compound & space group & functional & result \\
\hline
Ga$_5$P$_3$Te$_2$S & No. 25 & r²SCAN & rms displacement at 298 K (Ga, a) 0.096 Å; rms displacement at 298 K (Ga, b) 0.090 Å; rms displacement at 298 K (Ga, c) 0.097 Å; rms displacement at 298 K (P, a) 0.085 Å; rms displacement at 298 K (P, b) 0.085 Å; rms displacement at 298 K (P, c) 0.087 Å \\
CaV4O10 & Pmm2 & r2SCAN+U & rms displacement at 298 K (Ca, a) 0.074 Å; rms displacement at 298 K (Ca, b) 0.096 Å; rms displacement at 298 K (Ca, c) 0.093 Å; rms displacement at 298 K (V, a) 0.067 Å; rms displacement at 298 K (V, b) 0.066 Å; rms displacement at 298 K (V, c) 0.105 Å \\
C$_4$H$_4$O$_4$N$_2$ & No. 14 & r2SCAN+rVV10 & rms displacement at 298 K (C, a) 0.173 Å; rms displacement at 298 K (C, b) 0.149 Å; rms displacement at 298 K (C, c) 0.148 Å; rms displacement at 298 K (H, a) 0.254 Å; rms displacement at 298 K (H, b) 0.179 Å; rms displacement at 298 K (H, c) 0.223 Å \\
germanium difluoride & No. 19 & r2SCAN+rVV10 & rms displacement at 298 K (Ge, a) 0.136 Å; rms displacement at 298 K (Ge, b) 0.139 Å; rms displacement at 298 K (Ge, c) 0.132 Å; rms displacement at 298 K (F, a) 0.179 Å; rms displacement at 298 K (F, b) 0.161 Å; rms displacement at 298 K (F, c) 0.164 Å \\
BiMn3(BO3)4 & C2 & r2SCAN+U & rms displacement at 298 K (B, a) 0.072 Å; rms displacement at 298 K (B, b) 0.066 Å; rms displacement at 298 K (B, c) 0.075 Å; rms displacement at 298 K (O, a) 0.085 Å; rms displacement at 298 K (O, b) 0.079 Å; rms displacement at 298 K (O, c) 0.089 Å \\
wurtz-stannite AgCd$_2$GaSe$_4$ & - & r2SCAN+rVV10 & rms displacement at 298 K (Ag, a) 0.190 Å; rms displacement at 298 K (Ag, b) 0.192 Å; rms displacement at 298 K (Ag, c) 0.178 Å; rms displacement at 298 K (Cd, a) 0.147 Å; rms displacement at 298 K (Cd, b) 0.151 Å; rms displacement at 298 K (Cd, c) 0.149 Å \\
SbB3O6 & C2 & r²SCAN & rms displacement at 298 K (Sb, a) 0.075 Å; rms displacement at 298 K (Sb, b) 0.078 Å; rms displacement at 298 K (Sb, c) 0.085 Å; rms displacement at 298 K (B, a) 0.071 Å; rms displacement at 298 K (B, b) 0.092 Å; rms displacement at 298 K (B, c) 0.072 Å \\
FeIn$_2$TeSe$_3$ & No. 1 & r2SCAN+rVV10 & rms displacement at 298 K (Te, a) 0.124 Å; rms displacement at 298 K (Te, b) 0.114 Å; rms displacement at 298 K (Te, c) 0.125 Å; rms displacement at 298 K (Se, a) 0.122 Å; rms displacement at 298 K (Se, b) 0.120 Å; rms displacement at 298 K (Se, c) 0.118 Å \\
ZnSnAsP & R3m & r²SCAN & rms displacement at 298 K (P, c) 0.102 Å; rms displacement at 298 K (P, perpendicular to c) 0.096 Å \\
Al$_5$As$_2$PSe$_3$ & No. 25 & r²SCAN & rms displacement at 298 K (P, a) 0.086 Å; rms displacement at 298 K (P, b) 0.089 Å; rms displacement at 298 K (P, c) 0.087 Å; rms displacement at 298 K (Se, a) 0.113 Å; rms displacement at 298 K (Se, b) 0.097 Å; rms displacement at 298 K (Se, c) 0.100 Å \\
AgCuZnGeTe$_4$ & No. 82 & r2SCAN+rVV10 & rms displacement at 298 K (Ag, c) 0.166 Å; rms displacement at 298 K (Ag, perpendicular to c) 0.152 Å; rms displacement at 298 K (Cu, c) 0.130 Å; rms displacement at 298 K (Cu, perpendicular to c) 0.138 Å; rms displacement at 298 K (Zn, c) 0.135 Å; rms displacement at 298 K (Zn, perpendicular to c) 0.131 Å \\
iron(II) hydrazinium sulfate & No. 2 & r2SCAN+U+rVV10 & rms displacement at 298 K (Fe, c) 0.100 Å; rms displacement at 298 K (N, c) 0.109 Å \\
Ti$_2$O(PO$_4$)$_2$ & No. 2 & r²SCAN & rms displacement at 298 K (O, a) 0.109 Å; rms displacement at 298 K (O, b) 0.118 Å; rms displacement at 298 K (O, c) 0.112 Å \\
SrZrGe$_2$O$_7$ & No. 5 & r²SCAN & rms displacement at 298 K (Ge, a) 0.066 Å; rms displacement at 298 K (Ge, b) 0.070 Å; rms displacement at 298 K (Ge, c) 0.066 Å; rms displacement at 298 K (O, a) 0.095 Å; rms displacement at 298 K (O, b) 0.091 Å; rms displacement at 298 K (O, c) 0.099 Å \\
HgCd2Se2S & Cmc21 & r2SCAN+rVV10 & rms displacement at 298 K (Se, a) 0.140 Å; rms displacement at 298 K (Se, b) 0.135 Å; rms displacement at 298 K (Se, c) 0.135 Å; rms displacement at 298 K (S, a) 0.128 Å; rms displacement at 298 K (S, b) 0.136 Å; rms displacement at 298 K (S, c) 0.141 Å \\
palladium(II) disulfate & No. 14 & r²SCAN & rms displacement at 298 K (O, a) 0.122 Å; rms displacement at 298 K (O, b) 0.121 Å; rms displacement at 298 K (O, c) 0.122 Å \\
NaNiIO$_6$ & No. 149 & r²SCAN & rms displacement at 298 K (Na, c) 0.105 Å; rms displacement at 298 K (Na, perpendicular to c) 0.120 Å; rms displacement at 298 K (Ni, c) 0.082 Å; rms displacement at 298 K (Ni, perpendicular to c) 0.059 Å; rms displacement at 298 K (I, c) 0.080 Å; rms displacement at 298 K (I, perpendicular to c) 0.057 Å \\
KLiN$_2$H$_4$S$_2$O$_6$ & No. 4 & r²SCAN & rms displacement at 298 K (S, a) 0.118 Å; rms displacement at 298 K (S, b) 0.116 Å; rms displacement at 298 K (S, c) 0.126 Å; rms displacement at 298 K (O, a) 0.154 Å; rms displacement at 298 K (O, b) 0.152 Å; rms displacement at 298 K (O, c) 0.164 Å \\
VSrTeO6 & No. 149 & r²SCAN & rms displacement at 298 K (Sr, c) 0.078 Å; rms displacement at 298 K (Sr, perpendicular to c) 0.098 Å; rms displacement at 298 K (V, c) 0.087 Å; rms displacement at 298 K (V, perpendicular to c) 0.072 Å; rms displacement at 298 K (Te, c) 0.084 Å; rms displacement at 298 K (Te, perpendicular to c) 0.064 Å \\
NiGa2Te4 & P1 & r2SCAN+rVV10 & rms displacement at 298 K (Ni, a) 0.118 Å; rms displacement at 298 K (Ni, b) 0.122 Å; rms displacement at 298 K (Ni, c) 0.114 Å; rms displacement at 298 K (Ga, a) 0.120 Å; rms displacement at 298 K (Ga, b) 0.118 Å; rms displacement at 298 K (Ga, c) 0.115 Å \\
BaGa2Se4 & I422 & r2SCAN+rVV10 & rms displacement at 298 K (Ba, c) 0.139 Å; rms displacement at 298 K (Ba, perpendicular to c) 0.107 Å; rms displacement at 298 K (Ga, c) 0.092 Å; rms displacement at 298 K (Ga, perpendicular to c) 0.119 Å; rms displacement at 298 K (Se, c) 0.109 Å; rms displacement at 298 K (Se, perpendicular to c) 0.116 Å \\
tantalum(V) oxide & No. 8 & r²SCAN & rms displacement at 298 K (Ta, a) 0.063 Å; rms displacement at 298 K (Ta, b) 0.062 Å; rms displacement at 298 K (Ta, c) 0.060 Å; rms displacement at 298 K (O, a) 0.081 Å; rms displacement at 298 K (O, b) 0.085 Å; rms displacement at 298 K (O, c) 0.077 Å \\
AuGeAs & No. 5 & r²SCAN & rms displacement at 298 K (Au, a) 0.091 Å; rms displacement at 298 K (Au, b) 0.074 Å; rms displacement at 298 K (Au, c) 0.073 Å; rms displacement at 298 K (Ge, a) 0.094 Å; rms displacement at 298 K (Ge, b) 0.077 Å; rms displacement at 298 K (Ge, c) 0.074 Å \\
C$_2$H$_8$Cl$_2$MnN$_4$O$_2$ & No. 45 & r2SCAN+rVV10 & rms displacement at 298 K (H, a) 0.200 Å; rms displacement at 298 K (H, b) 0.189 Å; rms displacement at 298 K (H, c) 0.267 Å; rms displacement at 298 K (Cl, a) 0.137 Å; rms displacement at 298 K (Cl, b) 0.144 Å; rms displacement at 298 K (Cl, c) 0.140 Å \\